Computed values

Formula & Functional & Remark & D(0 K) [eV] \\
\hline
dissociation of gaseous AlCl(NH2)2⁺ into Al(NH2)2 and Cl⁺ & ωB97M-V//ωB97X-D3(BJ) & not checked against measurements & 8.89 \\